First-principles data

Calculations on half-Heusler GePdTi (+0.75% equibiaxial strain in (110)) with vdW-DF-C09 yield a calculated minimum direct energy gap of 1.385 eV.